{"compound": "BaZnSi", "space_group": "P6_3/mmc", "system": "(10-12) surface", "method": "RPBE", "DFT-RPBE NH3 dissociation barrier starting from the gas-phase molecule [eV]": 0.41, "RPBE activation energy for NH3* dissociation [eV]": 0.87, "NH3 dissociation TS energy (RPBE) [eV]": 0.41, "RPBE molecular adsorption energy of NH3 [eV]": -0.46, "DFT-RPBE energy of side-by-side NH3 dissociation products [eV]": -0.53}
{"compound": "TmYBC2", "space_group": "I4mm", "system": "(110) surface", "method": "RPBE", "DFT-RPBE NH3 dissociation barrier starting from the gas-phase molecule [eV]": 0.00, "RPBE activation energy for NH3* dissociation [eV]": 0.50, "NH3 dissociation TS energy (RPBE) [eV]": -0.08, "RPBE molecular adsorption energy of NH3 [eV]": -0.58, "DFT-RPBE energy of side-by-side NH3 dissociation products [eV]": -1.50}
{"compound": "PrFe2Si2", "space_group": "I4/mmm", "system": "(001) surface", "method": "RPBE", "remark": "on (001), nearest to Pr and Si", "DFT-RPBE NH3 dissociation barrier starting from the gas-phase molecule [eV]": 0.40, "RPBE activation energy for NH3* dissociation [eV]": 0.87, "NH3 dissociation TS energy (RPBE) [eV]": 0.40, "DFT-RPBE energy of side-by-side NH3 dissociation products [eV]": -0.19}
{"compound": "Tm2BC2", "space_group": "I4/mmm", "system": "(110) surface", "method": "RPBE", "DFT-RPBE NH3 dissociation barrier starting from the gas-phase molecule [eV]": 0.00, "RPBE activation energy for NH3* dissociation [eV]": 0.53, "NH3 dissociation TS energy (RPBE) [eV]": -0.07, "RPBE molecular adsorption energy of NH3 [eV]": -0.60, "DFT-RPBE energy of side-by-side NH3 dissociation products [eV]": -1.53}
{"compound": "Ca2MgZn2", "space_group": "P4/mbm", "system": "(001) surface", "method": "RPBE", "DFT-RPBE NH3 dissociation barrier starting from the gas-phase molecule [eV]": 0.61, "RPBE activation energy for NH3* dissociation [eV]": 1.15, "NH3 dissociation TS energy (RPBE) [eV]": 0.61, "RPBE molecular adsorption energy of NH3 [eV]": -0.54, "DFT-RPBE energy of side-by-side NH3 dissociation products [eV]": -1.11}